Calculated properties

formula  system  theory  remark  isotropic hyperfine parameter a(⁶⁹Ga) [MHz]  dipolar hyperfine coupling T(⁶⁹Ga) (A∥ = A_iso + 2T) [MHz]
hexagonal gallium(III) nitride  cadmium–fluorine complex (Cd_Ga–Fᵢ), charge -1, spin 1/2, about C1 symmetry, nucleus: Ga with 4 N at 1.93 to 1.95 Å, 4.54 Å from the atom with the most spin  DFT-HSE06  the isotropic part lacks core polarization  11.5  4.39